Simulation summary

Mo(110) surface with a 1/2 ML (2×1) oxygen overlayer in threefold sites, N atom (bonded to H, C and N; donating an H bond to O) of intact adsorbed 1,2,4-triazole, coverage 0.89 per nm² | PBEsol ΔSCF on r2SCAN+rVV10 geometries (remark: not checked against measurements) | core-level N 1s binding-energy shift (relative to N bonded to H, C and N in gaseous triazole, after adding the adsorbate-free surface's work function) -1.43 eV
a 3-atom Rh cluster on α-cristobalite SiO2(101) with 4.9 Si-CH3 per nm², lowest form found, unreacted with the surface | GGA-PBEsol (remark: the same calculation in r2SCAN+rVV10 missed its lab check; an atom lies within the surface; rests on an intact structure that is metastable against reacting with the surface) | energy released per atom when isolated adatoms aggregate into the cluster (positive if exothermic) 0.62 eV | dissociation energy for loss of one atom as an isolated adatom 1.28 eV
oxygen vacancy in amorphous mixed In–Zn oxide, metal ratio In:Zn = 1:5, 150-atom sample no. 4 | r²SCAN (remark: a learned potential made the glass; not checked against measurements; the RPA puts such levels lower in energy; corrected for the glass's own relaxation; the neutral vacancy may ionise in a larger cell) | +2/0 transition level depth below the conduction band edge, from the global-minimum site of each charge state -0.73 eV
Ru(0001) slab with an ordered (2×2) overlayer of O adatoms in threefold hcp positions (¼ monolayer), Si atom (bonded to 3 C and Cl) of intact adsorbed SiMe3Cl, coverage 0.99 per nm² | RPBE ΔSCF on r2SCAN+rVV10 geometries (remark: its lab check passed, but had no case like this; at best metastable, as a reacted form is lower) | Si 2p3/2 binding energy (referenced to the Fermi level, calibrated to one measured line) 101.16 eV
gaseous CS2, name: carbon disulfide | r2SCAN-D4//ωB97X-D3(BJ) | adiabatic ionisation energy 10.02 eV
InGaZnO4 (amorphous, quench rate = 270 K/ps), In atom (bonded to 4 O; to 5 O without the defect; 3.24 Å from the defect) at an O vacancy holding two H (charge 0; as two H on metals; the missing O was bonded to 2 In and 2 Zn; nearest metals Zn at 1.8 Å, Zn at 2.0 Å, In at 2.2 Å, Ga at 3.4 Å and Ga at 3.5 Å) | r²SCAN (remark: not checked against measurements; a learned potential made the glass; includes a lasting rearrangement of the glass; with the core hole its sign may differ) | In 1s BE shift (initial state only) vs. mean In BE of the defect-free film -0.14 eV | initial-state contribution to the In 1s binding energy shift, referenced to the same atom with no defect present -0.16 eV
Ti–O bond cleavage in Ti(OH)3-OTi(OH)3 (a cluster model of TiO2) by Cl⁻ in aqueous solution, 3 further explicit waters, etchant at 1 mol/L, an alternative to the lowest path found, a path on which the metal first binds the new group | ωB97M-V/C-PCM//B3LYP-D4 (remark: this method missed its lab check; the metal has fewer neighbors than in many solids, so may react far more easily than its film; the metal may hold too few waters; ωB97M-V's barriers on metals are below measured ones; forms with a further bridge, which can be much lower, were left out) | Gibbs free energy barrier at 25 °C (largest rise from the reactants or any preceding minimum) 59.2 kJ/mol
cuprite cuprous oxide, oxygen-site nitrogen (N(O)), in its lowest form at each charge | HSE (remark: the supercell may bias an open shell's anisotropy; not checked against measurements) | lower bound over defect orientations of the formation energy change per unit tensile biaxial strain in the (001) plane, charge +1, Fermi level at VBM -16 meV/% | biaxial strain coefficient of the defect formation energy ((001) plane, tensile positive), highest value over all orientations, charge state +1, Fermi energy at the valence-band edge 40 meV/% | lowest slope of formation energy vs. tensile strain among defect orientations, uniaxial stress along [110], charge +1, Fermi level at the valence band maximum -11 meV/% | maximum strain derivative of the defect formation energy over orientations, uniaxial tension along [110], charge state +1, Fermi level at the VBM 14 meV/%